| Compound | System | Functional | Remark | Binding energy (positive if bound) relative to 2 separate atoms of interstitial F 3.4 Å into the amorphous HfO2 (Fermi level at the VBM of Ge) [eV] | Binding energy (positive if bound) relative to 2 separate atoms of interstitial F 3.4 Å into the amorphous HfO2 (Fermi level at mid-gap of Ge) [eV] | Binding energy (positive if bound) relative to 2 separate atoms of interstitial F 3.4 Å into the amorphous HfO2 (Fermi level at the CBM of Ge) [eV] |
|---|---|---|---|---|---|---|
| V_O + 2F defect close to the HfO2/Ge(001) interface | 0.4 Å into amorphous HfO2 from interface 1, the upper Ge(001) face against HfO2 | r²SCAN | one site in one model; includes a wider rearrangement of the stack; not checked against measurements | 4.10 | 3.83 | 3.57 |